{"compound": "cadmium zirconate (CdZrO3)", "space_group": "Pnma", "method": "r2SCAN", "net moment [μB per atom]": 0.0}
{"compound": "Ti22Ta2O49", "space_group": "Pm", "method": "r²SCAN+U", "net moment [μB per atom]": 0.0}
{"compound": "LuPaZrO6", "space_group": "C2/c", "method": "HSE06", "net moment [μB per atom]": 0.0}
{"compound": "ZrRuTe4", "space_group": "P21/m", "method": "r2SCAN", "net moment [μB per atom]": 0.0}